{"formula": "CoAlF6", "sg": "Fm-3m", "case": "(111) surface", "xc": "r²SCAN", "remark": "may be polar", "γ_surf [J/m2]": 0.8}
{"formula": "(110)-oriented H₂SiCO surface", "sg": "P4/m, no. 83", "xc": "r²SCAN+rVV10", "γ_surf [J/m2]": 0.1}
{"formula": "LiMgMnIn13GaAs16", "sg": "P1", "case": "(001) surface", "xc": "r²SCAN+rVV10", "γ_surf [J/m2]": 0.7}
{"formula": "Zr₃Ru₂OsB₃ (zirconium ruthenium osmium boride)", "sg": "Amm2, no. 38", "case": "(013) surface plane", "xc": "r²SCAN", "γ_surf [J/m2]": 3.0}